Calculated properties

huntite-type yttrium gallium borate / r2SCAN / root mean square atomic displacement (Y, ∥ c, 298 K) 0.076 angstrom / rms vibrational amplitude of yttrium in a direction perpendicular to c at 298 K 0.079 angstrom / root mean square atomic displacement (Ga, ∥ c, 298 K) 0.066 angstrom / rms vibrational amplitude of gallium in a direction perpendicular to c at 298 K 0.061 angstrom / root mean square atomic displacement (B, ∥ c, 298 K) 0.077 angstrom / rms vibrational amplitude of boron in a direction perpendicular to c at 298 K 0.064 angstrom
KPt$_2$S$_3$ (No. 166) / r2SCAN / theoretical direct gap E$_g$,dir with spin-orbit coupling included 1.32 eV
rhombohedral neodymium oxide fluoride, at 600 K / r2SCAN / κ$_{ph}$ ∥ a 4.4 W/m-K / κ$_L$ along b 4.4 W/m-K / κ$_L$,c 2.9 W/m-K
mullite-type AlBO$_4$Pb / r2SCAN / average vibrational frequency of the lead atoms 95 cm⁻¹ / average vibrational frequency of the aluminum atoms 407 cm⁻¹ / average vibrational frequency of the boron atoms 905 cm⁻¹ / average vibrational frequency of the oxygen atoms 517 cm⁻¹